| compound | symmetry | system | theory | result |
|---|---|---|---|---|
| Mn4NiC2As | P-6m2 | +0.8% biaxial strain in the (11-20) plane | HISS | density of states N(E) averaged over approximately E_F ± 0.2 eV 0.355 states/eV per atom; spin polarisation near the Fermi level -29.23 %; largest local spin magnetic moment μ_spin 3.096 Bohr magnetons |
| tetragonal Ag2PtMg3 | P4/mmm | - | DFT (r2SCAN) | density of states N(E) averaged over approximately E_F ± 0.2 eV 0.306 states/eV per atom |